formula; symmetry; case; functional; result
Ca2O6SrW; R3, #146; compare: mixture; LDA against the same mixture; formation energy with respect to competing phases (LDA) 33 meV per atom
BaAg2GeSe4; I222; -; r2SCAN+rVV10; magnetic moment per atom 0.0 μB per atom
AlF6KTl2; Fm-3m, #225; -; r2SCAN meta-GGA; heat of formation -3.0 eV/atom
FeScF6; R-3; -; r2SCAN meta-GGA; "theoretical density 3.19 g/cm3; decomposition energy (negative if stable) 13 meV per atom; cohesive energy per atom 5.17 eV/atom"
CaO2Sr; Pmmn, #59; -; r2SCAN+rVV10; magnetic moment per atom 0.0 μB per atom
Li3Fe5S8; P-4; -; r2SCAN+rVV10; mean atomic volume 19 Å^3/atom
EuF3HMg; Cmc21, #36; -; r2SCAN meta-GGA; "maximum local magnetic moment 6.77 Bohr magnetons; saturation magnetization 1.03 T; min(E_non-FM) − EFM 1 meV per magnetic atom"
AlGaP2; P63mc, #186; -; r2SCANh; mean atomic volume 20 Å^3/atom